Calculated properties

[TM] WMoIrAg, thin film exposing the (001) face, about 10 Å thick (on the ordered crystal's own axes): calculated band gap = 0.0 eV
[DFT (PBEsol)] ZrIrRhIn (space group I-4m2): near-Fermi-level density of states (DOS, window half-width ≈ 0.4 eV) = 0.302 states/eV per atom